DFT results

According to r2SCAN on HSE06 geometries, an O–O defect pair (Oᵢ–Oᵢ) in alpha-quartz SiO₂ (P3₂21) (q = -1, S = 1/2, approximately C1 symmetry) has a net unpaired spin on all oxygen atoms combined of 1.00 electrons and a net unpaired spin on all silicon atoms combined of 0.00 electrons.